DFT results

Q: What does PET-OMat-S (machine-learned potential) give for Pb2CdSnTe4 in Imma (Imma order with 46% unlike pairs)?
A: The heat of formation is -0.35 eV/atom.

Q: What does mTASK give for Al<sub>2</sub>Ga<sub>4</sub>N<sub>5</sub>P in Cm, monoclinic (remark: doubtful)?
A: The hole effective mass (harmonic mean over directions) is 0.436 m₀.

Q: What does DFT-LDA give for Pd<sub>6</sub>PTe<sub>2</sub> in I4mm, tetragonal (remark: doubtful: it includes the strain energy of another functional's geometry)?
A: The heat of formation is -0.24 eV/atom.

Task: estimate the r2SCAN meta-GGA result for Si<sub>5</sub>S<sub>6</sub> in C2/m, monoclinic (-1.6% uniaxial strain parallel to [100]).
Answer: length of lattice vector a 6.132 angstrom, unit-cell edge length b 10.77 angstrom, lattice parameter c 6.256 angstrom, theoretical density 2.821 g cm⁻³, average nearest-neighbor distance 2.353 angstrom and minimum distance from Si to its nearest neighbors 2.336 angstrom

Q: What does SevenNet-0 (machine-learned potential) give for Al<sub>6</sub>Ag<sub>2</sub>CoRu in P3m1, trigonal (keeping the RuCoCu<sub>2</sub>Al<sub>6</sub> lattice)?
A: The bulk modulus B is 209 GPa.

Q: What does DFT (PBEsol) give for MnAu<sub>2</sub>SiS<sub>3</sub>Te in Cm, monoclinic?
A: The theoretical density is 6.702 g cm⁻³, the average nearest-neighbor distance is 2.293 angstrom, the length of lattice vector a is 8.042 angstrom, the unit-cell edge length b is 7.919 angstrom, the lattice parameter c is 6.755 angstrom and the ∠(a, c) of the conventional cell is 126.2 deg.

Task: estimate the HSE03 result for Ag<sub>4</sub>Lu in I4/m, tetragonal.
Answer: electronic density of states near the Fermi level (within about 0.2 eV) 0.289 states/eV per atom

Q: What does r2SCAN meta-GGA give for AlMoVGe<sub>3</sub> in Cm, monoclinic?
A: The heat of formation is -0.13 eV/atom.

Task: estimate the DFT (PBEsol) result for Ni<sub>8</sub>Pt<sub>2</sub>Co in C2/m, monoclinic ((010) plane strained biaxially by -1%).
Answer: first-shell Co bond distance (max.) 2.504 angstrom and out-of-plane strain normal to (010) 1.211 %

Task: estimate the r2SCAN meta-GGA result for CoTi<sub>2</sub>N<sub>2</sub> in I4/mmm, tetragonal (keeping the Hf<sub>2</sub>CoN<sub>2</sub> lattice) (remark: doubtful).
Answer: magnetic moment 0.19 μB/atom

Task: estimate the DFT (PBEsol) result for Al<sub>2</sub>CoPt<sub>2</sub>MnTi<sub>2</sub> in C2, monoclinic (remark: not the ground state).
Answer: electronic density of states near the Fermi level (within about 0.4 eV) 0.597 states/eV per atom, spin polarization around the Fermi energy -7.95 %, largest on-site spin moment 1.187 μB and total-energy difference E − E(ordered P-4m2) 1.387 meV per atom

Task: estimate the r2SCAN meta-GGA result for GdAu6Si2 in P4/mmm.
Answer: heat of formation -0.36 eV/atom